According to DFT (r2SCAN), the (001) surface of Pt2W [Cmcm] (9.0 Å film) has a workfunction of 5.4 eV. According to PET-OMat-S (machine-learned potential), Cl substituting for S in Cu2ZnSiS2Te2 [Fmm2] (1 in 8) has a substitutional energy of 0.3 eV. At the r2SCAN+rVV10 level, neutral antisite Rh on the Pt sublattice (RhPt) in PtRh2Fe [P4/mmm] (32-atom cell, from the pure elements) shows a defect formation enthalpy ΔHf of 0.4 eV. At the hybrid DFT (HSE06) level, Cd substituting for Mo in beta-MoB2 [R-3m] (1 in 8) shows an electronic density of states near the Fermi level (within about 0.4 eV) of 0.186 states/eV per atom. According to SCAN+rVV10, a neutral Se-site vacancy (VSe) (site 2 of 2) in ordered In0.5Al0.5Se [R3m] (28-atom cell, from the pure elements) (remark: doubtful: it includes the strain energy of another functional's geometry) has a defect formation enthalpy ΔHf of 2.3 eV. At the hybrid DFT (HSE06) level, a neutral Zr-site vacancy (VZr) (next to 1 S, 4 Se and 1 Te) in a sheet of Zr3S2Se3Te (27-atom cell) shows a calculated maximum gap around the Fermi energy of 1.600 eV and a calculated energy gap between occupied and unoccupied states of 1.600 eV. At the EV93 level, a neutral P vacancy (next to 4 S) in LaTl2P2S7 [C2/m] (24-atom cell) (remark: doubtful) shows a net spin magnetisation per cell of 0.332 μ_B and a largest single-site spin moment (m_max) of 0.096 μ_B. At the DFT (r2SCAN) level, the (010) surface of Al2FeLiO6 [C2/m] (8.4 Å film) (remark: not the ground state) shows a magnetization M of 0.3 μB per atom. At the DFT (r2SCAN) level, Ge at the Al position (GeAl) in L21 AlCo2Ti (1 in 8) shows a cell parameter a of 5.800 Å, a mean dopant–neighbour distance over the 8 closest atoms of 2.511 Å and a volume change per atom of 0.066 %. At the vdW-DF3-opt1 level, TaHf3C2N2 [Cmmm] shows an electronic density of states near the Fermi level (within about 0.4 eV) of 0.283 states/eV per atom. According to DFT (r2SCAN), the (10-10) surface of ScAgSe2 [P-3m1] (16.7 Å film) has an electron affinity (EA) of 4.6 eV. According to HSE06+D3(BJ), Sb at the Si position (SbSi) in SiSTe [P-1] (1 in 12) has a calculated maximum gap around the Fermi energy of 1.180 eV and a largest single-site spin moment (m_max) of 0.225 μ_B. At the DFT (r2SCAN) level, SrBaNaO6At [F-43m] (remark: doubtful: the cell and its end members may not have kept one structure) shows a mixing enthalpy with respect to Fm-3m NaBa2O6At and Fm-3m NaSr2O6At of 5.185 meV atom⁻¹. At the r2SCAN+SOC level, Al at the Sn position (AlSn) (next to 3 Ge and 1 Sn) in ordered Sn0.375Ge0.375Si0.25 [Pm] (1 in 12) shows an electronic density of states near the Fermi level (within about 0.4 eV) of 0.131 states/eV per atom. At the DFT (r2SCAN) level, Zr3Co2Ag [P4/mmm] (remark: doubtful: the cells may be in different spin or electronic states, so their differences needn't come from the stated change) shows an electronic density of states near the Fermi level (within about 0.4 eV) of 1.124 states/eV per atom. At the BEEF-vdW level, a neutral Ge vacancy in BaZn2AlGe [I4mm] (25-atom cell) shows an electronic density of states near the Fermi level (within about 0.4 eV) of 0.368 states/eV per atom. At the DFT (r2SCAN) level, SnZnMgO4 [Imma] shows a cell parameter a of 6.046 Å, a b-axis lattice constant of 6.230 Å, a unit-cell edge length c of 8.696 Å, a density of 5.524 g/cm3, a nearest-neighbor distance averaged over all atoms of 2.021 Å and an average distance from Sn to its 6 nearest neighbors of 2.081 Å. At the LAK level, In at the Sn position (InSn) in PtSn2TiS8 [P-3m1] (1 in 6) (remark: doubtful: it includes the strain energy of another functional's geometry) shows a substitutional energy of 0.7 eV. According to hybrid DFT (HSE06), the (001) surface of InKSe [Cmcm] (13.0 Å film) has a VBM depth below vacuum of 3.6 eV. According to r2SCAN+rVV10, Ag at the Zn position (AgZn) (site 2 of 3) in SnZn4Au3Ba2 [C222] (1 in 12) has a substitutional energy of 0.3 eV. At the hybrid DFT (HSE06) level, the (010) surface of Na2AgCl3 [Immm] (11.1 Å film) shows a calculated energy gap of 4.3 eV. At the MS1 level, a neutral Hf-site vacancy (VHf) (site 2 of 2) in ordered Hf0.8Zr0.2Se2 [C2/m] (45-atom cell) (remark: doubtful: the moment doesn't fit the electron count, so bands are partly filled on this k-mesh) shows a net spin magnetisation per cell of 1.035 μ_B and a largest single-site spin moment (m_max) of 0.190 μ_B. According to hybrid DFT (HSE06), a free-standing 2D crystal of Ge2Bi2Se5 has a calculated maximum gap around the Fermi energy of 1.095 eV and a calculated energy gap between occupied and unoccupied states of 1.095 eV. According to DFT (r2SCAN), the (11-20) surface of MoTiC [R3m] (9.1 Å film) has a workfunction of 3.3 eV.